Calculated properties

Y10Ga3Sb3 (P-62m), neutral Ga interstitial, 32-atom cell
functional: mBEEF
density of states N(E) averaged over approximately EF ± 0.4 eV: 0.707 states/eV per atom

Nb₂Mo₂S₇Se (P3m1, no. 156), neutral sulfur vacancy (site 7 of 7), 36-atom cell
functional: r²SCAN+D3(BJ)
density of states N(E) averaged over approximately EF ± 0.4 eV: 0.352 states/eV per atom

Sc₈P₃S₄O (R-3m, no. 166), phosphorus-site arsenic, 1 in 6
functional: PBEsol
density of states N(E) averaged over approximately EF ± 0.4 eV: 0.394 states/eV per atom

Hf₂NiSi₂ (P4/mbm, no. 127)
functional: r2SCAN
density of states N(E) averaged over approximately EF ± 0.4 eV: 0.352 states/eV per atom